When tetragonal Pt3MnY2Si4 [No. 115] is calculated with r²SCAN, the nearest neighbours (Pt–Si) is 2.40 Å, the nearest neighbours (Mn–Si) is 2.50 Å and the nearest neighbours (Y–Si) is 3.09 Å.
When ScPd5Al [P4/mmm] is calculated with r²SCAN, the nearest neighbours (Pd–Al) is 2.49 Å, the nearest neighbours (Pd–Pd) is 2.82 Å and the nearest neighbours (Sc–Pd) is 2.82 Å.